Calculated properties

Task: estimate the r2SCAN+D3(BJ)-ATM result for BeCdZn2S4 (R3m, No. 160).
Answer: mean electron effective mass 0.23 m_e

Q: What does r2SCAN+D3(BJ)-ATM give for Sr4B2O6BrCl (P3m1, No. 156)?
A: The mean electron effective mass is 0.52 m_e.

Task: estimate the r²SCAN result for calcium metaplumbate (C2/m, No. 12).
Answer: mean electron effective mass 0.32 m_e

Task: estimate the GGA-PBEsol result for CaMg3P2N6 (P1, No. 1).
Answer: mean electron effective mass 0.41 m_e

Task: estimate the r²SCAN result for CsYTe2 (R3m, No. 160).
Answer: mean electron effective mass 0.52 m_e

Task: estimate the GGA-PBEsol result for Sr4OSe3 (R-3m, No. 166).
Answer: mean electron effective mass 0.40 m_e

Q: What does HISS give for Na2AgTlBr6 (R3, No. 146)?
A: The mean electron effective mass is 0.44 m_e.

Task: estimate the GGA-PBEsol result for CdZn4Se4Te (Imm2).
Answer: mean electron effective mass 0.08 m_e

Q: What does HSE give for InAl3BAs5 (R3m) (remark: doubtful: the gap is so narrow that the bands may be inverted)?
A: The mean electron effective mass is 0.10 m_e.

Q: What does r2SCAN-L give for ordered Ge0.3Si0.7 (R3m, No. 160)?
A: The mean electron effective mass is 0.27 m_e.

Task: estimate the LDA result for InAl2GaSb4 (I-4, No. 82).
Answer: mean electron effective mass 0.05 m_e

Task: estimate the rSCAN result for calcium disulphide (I4/mcm, No. 140).
Answer: mean electron effective mass 0.55 m_e

Task: estimate the GGA-PBEsol result for magnesium metagermanate (R32, No. 155).
Answer: mean electron effective mass 0.30 m_e

Q: What does GLLB-SC give for SrCaMgAsP (Cmc21)?
A: The mean electron effective mass is 0.38 m_e.

Q: What does HISS+SOC give for BaZrV2O8 (P-3m1, No. 164)?
A: The mean electron effective mass is 1.06 m_e.

Q: What does r²SCAN give for SnHgS2 (P-3m1, No. 164)?
A: The mean electron effective mass is 0.33 m_e.